* NiSi in Pnma, F-O pair (F off-centre on a vacant Si site and O off-centre on a vacant Ni site), MnP-type, supercell with 96 lattice sites: r2SCAN (remark: the two sharing one site, which wasn't tried, may be lower) F–O distance in the lowest-energy configuration found 2.47 Å